First-principles data

formula & symmetry & case & functional & remark & result \\
\hline
WC-type MoN & P-6m2 & - & GGA-PBE & - & average DOS within approximately ±0.2 eV of the Fermi level 0.559 states/eV per atom; average Fermi velocity 6.146 10⁵ m/s \\
(10-10) MnCdTe2 surface & No. 164 & 7.3 Å film & GGA-PBEsol & not the ground state & average DOS within approximately ±0.2 eV of the Fermi level 0.340 states/eV per atom; spin polarization near E_F -14.56 %; maximum site-projected spin moment 4.311 μ_B \\
(100) ZrNiP2 surface & No. 129 & 5.4 Å film & GGA-PBE & - & average DOS within approximately ±0.2 eV of the Fermi level 0.671 states/eV per atom \\
(001) FeB-type titanium monosilicide surface & No. 62 & 14.9 Å film & GGA-PBEsol & - & average DOS within approximately ±0.2 eV of the Fermi level 0.687 states/eV per atom \\
ordered ZrSe1.5Te0.5 & No. 8 & atomically thin sheet, 1 layer & PBE+D3(BJ) & doubtful & average DOS within approximately ±0.2 eV of the Fermi level 0.139 states/eV per atom \\
NiCoTiSi2 & No. 119 & - & GGA-PBE & - & average DOS within approximately ±0.2 eV of the Fermi level 0.762 states/eV per atom \\
LaNiBN & P4/nmm & - & r²SCAN & - & average DOS within approximately ±0.2 eV of the Fermi level 0.435 states/eV per atom \\
AgAl & R-3m & (11-20) surface, 5.8 Å film & GGA-PBEsol & - & average DOS within approximately ±0.2 eV of the Fermi level 0.322 states/eV per atom \\
(0001) Ag3Zn surface & No. 194 & 4.6 Å film & r²SCAN & doubtful & average DOS within approximately ±0.2 eV of the Fermi level 0.384 states/eV per atom \\
L12 Au3Pt & - & - & GGA-PBE & - & average DOS within approximately ±0.2 eV of the Fermi level 0.481 states/eV per atom \\
(100) Al3Cu2Ag surface & No. 5 & 9.1 Å film & optB88-vdW & doubtful & average DOS within approximately ±0.2 eV of the Fermi level 0.350 states/eV per atom \\
beta′-ZnCu & - & - & GGA-PBEsol & - & average DOS within approximately ±0.2 eV of the Fermi level 0.244 states/eV per atom; average Fermi velocity 13.49 10⁵ m/s \\
(010) W2TaCN2 surface & No. 38 & 13.2 Å film & r2SCAN+rVV10 & - & average DOS within approximately ±0.2 eV of the Fermi level 0.254 states/eV per atom \\
beta-tin silicon & No. 141 & - & GGA-PBE & - & average DOS within approximately ±0.2 eV of the Fermi level 0.361 states/eV per atom; average Fermi velocity 12.46 10⁵ m/s \\
(100) Zr2N surface & No. 136 & 8.1 Å film & GGA-PBEsol & - & average DOS within approximately ±0.2 eV of the Fermi level 1.045 states/eV per atom \\
NiCu4 & C2/m & - & r²SCAN & - & average DOS within approximately ±0.2 eV of the Fermi level 0.411 states/eV per atom \\
(001) dicalcium cuprate surface & No. 71 & 6.0 Å film & LDA+U & doubtful & average DOS within approximately ±0.2 eV of the Fermi level 0.108 states/eV per atom \\
(001) TiZr2N3 surface & No. 139 & 13.5 Å film & GGA-PBEsol & - & average DOS within approximately ±0.2 eV of the Fermi level 0.364 states/eV per atom \\
(100) ordered Ba1.5Sr0.5Bi surface & No. 71 & 8.0 Å film & GGA-PBEsol & - & average DOS within approximately ±0.2 eV of the Fermi level 0.480 states/eV per atom \\
AuAg & R-3m & (10-10) surface, 5.9 Å film & WC & - & average DOS within approximately ±0.2 eV of the Fermi level 0.382 states/eV per atom \\
(010) Hf4CN surface & No. 65 & 3.8 Å film & GGA-PBE & - & average DOS within approximately ±0.2 eV of the Fermi level 0.968 states/eV per atom \\
Fe2As & P4/nmm & (001) surface, 11.6 Å film & GGA-PBEsol & doubtful & average DOS within approximately ±0.2 eV of the Fermi level 0.861 states/eV per atom \\
(110) ordered InTe0.5Se0.5 surface & No. 123 & 15.3 Å film & GGA-PBE & - & average DOS within approximately ±0.2 eV of the Fermi level 0.522 states/eV per atom \\
(100) PtCoGeSi surface & No. 31 & 5.2 Å film & GGA-PBEsol & - & average DOS within approximately ±0.2 eV of the Fermi level 0.616 states/eV per atom \\
(010) C54 titanium disilicide surface & No. 70 & 6.2 Å film & PW91 & - & average DOS within approximately ±0.2 eV of the Fermi level 0.599 states/eV per atom \\
(11-20) hcp rhodium metal surface & No. 194 & 5.5 Å film & GGA-PBE & - & average DOS within approximately ±0.2 eV of the Fermi level 2.094 states/eV per atom \\
hcp Cu & P63/mmc & - & WC & - & average DOS within approximately ±0.2 eV of the Fermi level 0.328 states/eV per atom; average Fermi velocity 9.538 10⁵ m/s \\